{"formula": "strontium metaniobate", "sg": "P4/mmm", "case": "biaxially strained by +0.75% in the (001) plane", "xc": "r2SCAN meta-GGA", "remark": "doubtful", "electron effective mass m* [m0]": 0.43}